First-principles data

DFT-r2SCAN predicts that intermetallic TiTa4W3 [R3m] has a Wulff-averaged surface energy of 2.89 J/m2, a flatness of the crystal's equilibrium form of 1.004, a degree of elongation of the equilibrium particle shape of 1, a degree of sphericity of the equilibrium crystal habit of 0.95 and an energy of formation for a particle 5 nanometres in size of 0.355 eV per atom.
DFT-r2SCAN gives lead magnesium niobium oxide (PbMg15Nb32O96) [C2] a formation enthalpy of -2.96 eV per atom.
DFT-r2SCAN predicts that Zr2CBi [P63/mmc] has a formation enthalpy of -0.76 eV per atom.
DFT-PBEsol predicts that Nb5V2 [I4/mmm] has a net magnetization of 0.00 Bohr magnetons per atom.